Calculated properties

Formula; Space group; System; Theory; Remark; Result
gallium antimonide; F4̄3m; relaxed [100] tensile loading at a fixed hydrostatic pressure of 4 GPa, with the pressurized crystal as the stress and strain reference; r2SCAN; -; "volumetric strain at a tensile strain of 27.5% 10.3 %; volumetric strain at a tensile strain of 28.7% 10.1 %; volumetric strain at a tensile strain of 30% 9.2 %"
Ta(CH₃)(NH₂)Cl₂* → Ta(CH₃)Cl₂* + NH₂* on TaN(101̄1) (ε phase, N-term.); -; -; RPBE//rev-vdW-DF2; -; activation energy from the adsorbed reactant 0.66 eV
amorphous indium zinc oxide with an atomic In:Zn ratio of 5:1; -; "O atom (bonded to 2 In and 1 Zn; 3.74 Å from the defect) at an O vacancy (charge +2; the missing O was bonded to 3 In and 1 Zn; nearest metals In at 2.2 Å, In at 2.3 Å, Zn at 2.7 Å, In at 2.7 Å and In at 3.4 Å)"; r2SCAN; "not checked against measurements; a learned potential made the glass; without the cell's charged background, about 0.2 eV higher per unit of positive charge; with the core hole its sign may differ"; "initial-state O 1s binding energy relative to the average for oxygen in the defect-free film -0.54 eV; ΔEB(O 1s, initial state) with respect to the same site in the defect-free cell 0.12 eV"
zircon-type hafnium silicate; -; silicon–silicon defect pair (Si_Hf–Si_Hf), charge -1, spin 1/2, about C1 symmetry, nucleus: Si with 4 O at 1.67 to 2.07 Å, part of the defect and with the most spin; HSE06; "this charge is never the stable one; the isotropic part lacks core polarization"; "²⁹Si principal hyperfine coupling constant (smallest in magnitude) -1588 MHz; ²⁹Si A-tensor principal component of second-largest magnitude -1590 MHz; largest-magnitude principal value of the ²⁹Si hyperfine tensor -1758 MHz"
otherwise clean InAs(110); -; "reaction C2H5* → H* + C2H4(g) (β-hydride elimination; the group's β H atom goes to a surface As atom that is three or more bonds from its site) at two bonded surface atoms (In-C2H5 and bare As), 1.57 nm² cell"; RPBE//r2SCAN+rVV10; not checked against measurements; "Ea, largest rise from a local minimum to a saddle point 1.40 eV; barrier for the back reaction of the adsorbed products 0.77 eV"
sapphire (aluminum oxide); -; lanthanum–copper defect pair (La_Al–Cuᵢ), charge 0, spin 1/2, about C1 symmetry, nucleus: Al with 5 O at 1.81 to 1.99 Å and 1 Cu at 2.17 Å, 2.17 Å from the atom with the most spin; PBEsol on HSE06 geometries; this charge is never the stable one; "²⁷Al CQ -10.8 MHz; net unpaired spin inside the atomic Voronoi polyhedron 0.150 electrons"
O dangling bond (backed by three Hf) with F in place of the O near the interface of amorphous HfO2 on monolayer WS2; -; in the amorphous HfO₂, 1.5 Å away from interface 2; r2SCAN+rVV10; "one site in one model; shallow levels aren't counted"; charge state of lowest formation energy for EF from Ev to Ec of monolayer WS₂ 0.00 e
amorphous HfO2 with 6.7 F per nm²; -; "N atom (bonded to 3 H, and to Hf of the surface; donating an H bond to F) of intact adsorbed NH3, coverage 0.84 per nm²"; HSE06 ΔSCF on r2SCAN+rVV10 geometries; "not checked against measurements; one small patch, and a learned potential made the glass; the surface is metastable, as it has a lower form; a bond of the surface opens"; nitrogen 1s core-electron binding energy shift (ΔCEBE) from N bonded to 3 H in gaseous NH₃ 0.94 eV
β-ZrF₄(100) with one added ZrF₄ unit; -; reaction Zr(OH)3* + F* → ZrF(OH)3(g) at the added Zr atom (originally bonded to 6 F), A = 1.54 nm² per surface cell; ωB97M-V//r2SCAN+rVV10; not checked against measurements; desorption energy (E_des) of the etch product 3.05 eV
clean, 2×1-reconstructed (001) face of silicon; -; gain peak (mostly the antisymmetric C-H stretch of CH3 bonded to Si) in the infrared difference spectrum (after less before, reacting groups only, field normal to the surface, 20 cm-1 line width) of the step SiH3CH3(g) → SiH2CH3* + H* (at the two atoms of one dimer (bare Si and bare Si)), A_cell = 2.4 nm²; r2SCAN+rVV10; "not checked against measurements; the product may have lower forms"; per-cell gain in infrared absorption intensity, given as that of one equally tall line 2.9 km/mol
the reaction CH3F* → CH3* + F* on Al-terminated Ni2Al3(10-11); -; -; rev-vdW-DF2; not checked against measurements; surface reaction energy ΔE, each adsorbate in its own cell -3.02 eV
antipolar orthorhombic (Pbca) HfO2 with N on 1.56% of the anion sites and F on 1.56% of the anion sites; -; supercell of Hf₃₂O₆₂NF, σij = 0 for all components; HSE06 on r2SCAN+rVV10 geometries; not checked against measurements; calculated energy gap (counting any defect levels) 5.4 eV
substitutional Mn on Ti sites at the (101) twin boundary of C54-TiSi₂; -; one solute per 0.80 nm² of boundary, lattice parameters ordered a < b < c; RPBE; not checked against measurements; solute segregation energy to the energetically preferred site from a substitutional site in bulk TiSi₂ (negative if bound) -0.10 eV
gaseous Re(C5H4NO)(CO)4 (C5H4NO has SMILES [O-]C=C1C=CC=N1); -; from the crystal with space group P21/c, 4 formula units per primitive cell; rev-vdW-DF2; a free molecule wasn't fully relaxed; "permanent electric dipole moment (μ) 3.47 D; lowest harmonic vibrational wavenumber 48 1/cm; mean Re–C bond distance 1.969 Å; mean Re–O bond distance 2.177 Å; mean Re–N bond distance 2.153 Å"
amorphous In-Ga oxide (In:Ga = 1:1); -; "O atom (bonded to 2 In and 1 Ga; 2.59 Å from the defect) at an O vacancy holding one H (charge +1; as H on metal; the missing O was bonded to 1 In and 2 Ga; nearest metals Ga at 1.6 Å, In at 2.2 Å, Ga at 2.8 Å, In at 3.4 Å and Ga at 3.6 Å)"; HSE06 on r2SCAN geometries; "such values missed their lab check; a learned potential made the glass; includes a lasting rearrangement of the glass"; C_Q (e²qQ/h) of ¹⁷O 4.20 MHz
amorphous In-Ga-Zn oxide (In:Ga:Zn = 3:2:1); -; O atom (bonded to 3 In and 1 Zn at 2.02 to 2.34 Å), defect-free, quenched sample 6; r2SCAN; "such values missed their lab check; a learned potential made the glass"; "C_Q (e²qQ/h) of ¹⁷O 2.93 MHz; ηQ 0.30"